At the r²SCAN+D3(BJ) level, Se substituting for S (site 3 of 5) in a sheet of Hf3Ti2S10 (1 in 20) shows an E_vac − E_CBM of 5.60 eV.

At the HSE12 level, Cs₂SnBr₄I₂(100) surface (space group I4/mmm, #139) (11.9 Å slab) shows an E_vac − E_CBM of 4.71 eV.

According to HSE, SrMgAu(010) surface (space group Pnma, #62) (6.7 Å slab) has a calculated electronic band gap of 0.00 eV.

According to r²SCAN, Ti₄Pd₄Au₃(001) surface (space group I4/mmm, #139) (15.7 Å slab) has a N(E) within ~0.2 eV of E_F of 0.909 states/eV per atom.

At the r²SCAN level, a substitutional iodine impurity at the sulfur site (I_S) (site 1 of 6) in CdZn₇S₆Se₂ (space group Cm, #8) (site fraction 1/12) (remark: doubtful: the cell, or its vacuum, may be too small for this result) shows a mean dopant-site bond length (CN = 4) of 2.905 Å.

At the HSE level, CaBi₂F₈ (space group I4/mmm, #139) shows a calculated minimum vertical band gap of 5.309 eV and a m_h* (harmonic average over directions) of 3.165 m0.

At the r²SCAN level, a substitutional cadmium impurity at the hafnium site (Cd_Hf) in B1 hafnium(IV) carbide (site fraction 1/16) shows a N(E) within ~0.4 eV of E_F of 0.203 states/eV per atom.

According to DD-r²SCANH, a substitutional zinc impurity at the vanadium site (Zn_V) in MgVO₃ (space group Cmcm, #63) (dopant: Zn, 25%) has a calculated gap between the highest occupied and lowest unoccupied levels of 4.076 eV, a net μ_spin per cell of 1 Bohr magnetons and a maximum local spin moment of 0.799 Bohr magnetons.

According to vdW-DF2, a (100) film of AgAl (about 9 Å thick ({110} on the underlying cubic axes)) has a N(E) within ~0.2 eV of E_F of 0.426 states/eV per atom.

At the HSE level, spinel Lu₂FeS₄ shows a maximum local spin moment of 3.623 Bohr magnetons.

At the HSE level, the (11-20) surface of Hf2ZrTiN4 (space group R-3m) (4.7 Å film) (remark: doubtful: it includes the strain energy of another functional's geometry) shows a surface energy σ of 2.99 J m-2.

According to SevenNet-0 (machine-learned potential), FeB₄ (iron tetraboride) (space group Pnnm, #58) has a formation energy from the elements of -0.26 eV per atom.

At the GGA-PBEsol level, Bi substituting for Te in K3TaSeTe3 (space group R3m) (1 in 12) (remark: doubtful: the moment doesn't fit the electron count, so bands are partly filled on this k-mesh) shows a net μ_spin per cell of 0.834 Bohr magnetons and a maximum local spin moment of 0.214 Bohr magnetons.

At the LDA level, a substitutional bismuth impurity at the tin site (Bi_Sn) in SnTiO₃ (space group P1̄, #2) (site fraction 1/6) shows a net μ_spin per cell of 0.998 Bohr magnetons and a maximum local spin moment of 0.648 Bohr magnetons.

According to GGA-PBEsol, Ag₅RhCo₆Al₄ (space group Fmm2, #42) has an average distance from Ag to its 13 nearest neighbors of 2.793 Å.

According to r²SCAN, a neutral Hf vacancy (site 3 of 3) in Hf5TaRu6 (space group Immm) (24-atom cell) has an average nearest-neighbor outward relaxation at the defect site of 0.081 Å and a largest atomic shift in the host crystal of 0.140 Å.